Crystal, Space group, Theory, Calculated band gap [eV]
LiCo2TeO6, P1, HSE06, 1.84
Co4RhPt, Cmcm, r2SCAN, 0.00
Li3MoCl6, P-31c, HSE06, 3.67
Rb3Ac2UTe6, C2/m, HSE06, 1.60
Sr2Pd3InAs4, P-4m2, r2SCAN, 0.00
AgSe2, Pa-3, HSE06, 0.00
Yb2MnH6, Fm-3m, r2SCAN, 0.00
Sr2CdWO6, P21/c, HSE06, 4.69
Ti6O2N, Pnnm, HSE06, 0.00
Mg3Cu13, P4mm, r2SCAN, 0.00
YNb2O5N, P1, HSE06, 3.92
Sc5Rh2, C2/c, r2SCAN, 0.00
ScZrPt2, Amm2, r2SCAN, 0.00
PbNi(SeO4)2, R-3, HSE06, 4.94
Na2MgGeSe4, I-42m, HSE06, 2.52
Rb2PbCdCl6, Fm-3m, r2SCAN+rVV10, 2.96
Hf2Ti5In5, C2/m, r2SCAN, 0.00
Ba4Bi2S, C2/m, HSE06, 0.77
FeSiP6, C2/m, HSE06, 0.20
Y3GeO5(OH)3, P21/m, r2SCAN, 5.01
Ba3SiS5, I4/mcm, HSE06, 3.15
Li2U3V2O15, I41/amd, HSE06, 4.27
C5H5N2NaO4, P-1, HSE06, 2.58
Ca6AsN2Br3, C2/m, HSE06, 2.91